ZnSnCSe [I212121] by PBE+D3 => volume 19.7 Å³ per atom
MoS4W, 2D form, isotropic in-plane strain of +4% by optB88-vdW => ionization potential 5.87 eV
C2GeSi [C2/m] by WC (remark: doubtful: it includes the strain energy of another functional's geometry) => formation energy 0.46 eV per atom
Al2LaLuO6 [R32], at the lattice parameters of LaScAl2O6 by hybrid DFT (HSE06) => theoretical band gap 6.60 eV
Al3In5N8 [P3m1], at the lattice parameters of Ga5Al3N8 by r²SCAN+rVV10 => mean electron effective mass 0.22 electron masses
In4SSe2Te [Fmm2], (001) biaxial strain, ε = -2% by DFT (PBE) => energy relative to the unstrained cell 4.041 meV/atom, mean in-plane stress, positive in tension -1.105 GPa
Nb3WC2 [Cm], -1% uniaxial strain along [001] by DFT (r2SCAN) => volume 13.6 Å³ per atom
KIn2Ga [F-43m] by WC => volume 25.5 Å³ per atom